rhombohedral ordered Mg0.5Hg0.25Zn0.25S (R3m, No. 160); r²SCANh; computed direct band gap: 2.167 eV
tetragonal Tl2MnSiS4 (I-42m, No. 121); PBEsol+DMFT; computed band gap: 1.2 eV
H4NI (P4/nmm); PET-OMAD-S+D3(BJ) (machine-learned potential); V/N: 12 Å3/atom
RuGaC (P21/m); mBEEF; DOS near EF (about ±0.4 eV): 0.414 states/eV per atom
monoclinic Nb3WPt4Si4 (Pm, No. 6); DFT-LDA; DOS near EF (about ±0.4 eV): 0.557 states/eV per atom
monoclinic NiFe8Pt3 (P2/m, No. 10); GGA-PBEsol; average Ni-site bond length (12 nearest neighbors): 2.573 Å
tetragonal Zr4Ti4Ag3Au (I4mm, No. 107); r²SCAN+SOC; V/N: 19 Å3/atom
MoPt3 (Pmmm); MACE-MPA-0 (machine-learned potential); bulk modulus: 283 GPa